Calculated properties

FSe$_2$SrY (P4/nmm), (100) surface plane, 8.1 Å film
functional: r2SCAN
remark: doubtful: it includes the strain energy of another functional's geometry
γ$_{surf}$: 0.74 J/m²

yttrium scandium nitride (Y$_3$Sc$_4$N$_7$) (R-3m), neutral Sc-on-Y antisite defect (site 2 of 2), 42-atom cell, from the pure elements
functional: HSE06
remark: doubtful: it includes the strain energy of another functional's geometry
formation energy: -0.43 eV